bare W(110) as against amorphous SiO₂ with 4.1 × 10¹⁴ OH/cm², initial uptake of (cyclopentadienyl)tris(dimethylamido)hafnium after the inhibitor benzaldehyde (100 Pa; a layer with a one-molecule gap in each cell wherever it stays), precursor partial pressure 10 Pa by transition-state theory on optB88-vdW//r2SCAN+rVV10 (no better than guessing on published processes) (remark: r2SCAN+rVV10 missed its lab check on sticking probabilities; first steps on ideal surfaces, not a film's selectivity; one patch of a glass that a learned potential made; the slab has a lower form; this approach missed its lab check on selectivity; uptake on W(110) may be too high) -> log10 of the uptake rate ratio of W(110) to SiO₂ at 150 °C 0.0, log10 of the uptake rate ratio of W(110) to SiO₂ at 250 °C 0.0, log10 of the uptake rate ratio of W(110) to SiO₂ at 350 °C 0.0